Simulation summary

Calculations on the ferroelectric NaNO2(110) surface (5.9 Å film) with PBE yield an ionization potential of 5.67 eV.
With PW91, we obtain for Ga2AlAsN2 (space group #6) (remark: doubtful: it includes the strain energy of another functional's geometry) an enthalpy of mixing ΔH_mix from the Pm end members Ga2AlN3 and Ga2AlAs3 of 297.3 meV per atom.
With PBE+D3, we obtain for a neutral vacancy on the bismuth sublattice (site 3 of 3) in Bi3SbSTe5 (space group #1) (30-atom cell) a calculated max. energy gap near EF of 0.386 eV and a calculated highest occupied to lowest unoccupied eigenvalue gap of 0.000 eV.
With r2SCAN, we obtain for the Nb2MoCN2(11-20) surface (space group #187) (4.4 Å film) a density of states within about 0.2 eV of the Fermi energy of 0.709 states/eV per atom.
Calculations on the rock salt TiC(001) surface (8.6 Å film) with PBEsol yield a density of states within about 0.2 eV of the Fermi energy of 0.163 states/eV per atom.
Calculations on MgAl2SiO6 (space group #164) with HSE06 yield a calculated max. energy gap near EF of 3.093 eV and a calculated highest occupied to lowest unoccupied eigenvalue gap of 3.093 eV.
Calculations on Cu substituting for Mg in BaMg2P2 (space group P-3m1) (1 in 12) with LDA (remark: doubtful: it includes the strain energy of another functional's geometry) yield a substitution energy E_sub of 2.30 eV.
With LDA, we obtain for a silver-for-lead substitution (site 3 of 3) in Pb5SnSe6 (space group #10) (1 in 10) a substitution energy E_sub of 1.22 eV.
Calculations on the (010) surface of Ta2O5 (space group Cmmm) (19.5 Å film) with PW91 (remark: doubtful: it includes the strain energy of another functional's geometry) yield a surface energy γ of 0.56 J/m².
Calculations on RuIr2NiAl4 (space group #47) with PET-OMat-S (machine-learned potential) yield a Debye temperature from elastic constants of 469.1 K.
Calculations on Tl8SeS4Te3 (space group #35) with PBE yield a calculated highest occupied to lowest unoccupied eigenvalue gap of 0.000 eV.
Calculations on a (10-11) thin film of CaZn2Sb2 (about 14 Å thick) with PBE+D3(BJ) yield an EA of 3.62 eV.
Calculations on Zr substituting for Sc in ScTaB4 (space group Pmmm) (1 in 4) with PBE yield a length of lattice vector a of 3.106 angstrom, a unit cell dimension b of 3.406 angstrom, a c lattice constant of 5.393 angstrom, an average bond length at the dopant site (12 nearest neighbors) of 2.492 angstrom and a lattice volume change on a per-atom basis of 0.711 %.
With PBE, we obtain for Cd4Se2STe (space group Pmm2) a calculated band gap of 0.32 eV.
Measurements on bulk Sb2S3 (Pnma) find a smallest direct gap of 1.72 eV (single crystal, optical absorption). With rVV10, we obtain for a 2D sheet of Sb2S3 (space group #12) (2 layers) a calculated lowest direct band-gap energy E_dir of 1.033 eV.
Calculations on BeZn3O4 (space group #121) with HSE06@PBE yield a calculated max. energy gap near EF of 3.461 eV and a calculated highest occupied to lowest unoccupied eigenvalue gap of 3.461 eV.